Formula & Symmetry & Case & Method & Defect's formation energy in mid-gap, under the growth that favours it [eV] \\
\hline
monoclinic zinc diphosphide & - & interstitial H atom & the study of a defect (r2SCAN, against HSE06's band edges) & 1.75 \\
rutile SnO2 & P42/mnm & N on O's site & the study of a defect (r2SCAN, against HSE06's band edges) & 2.72 \\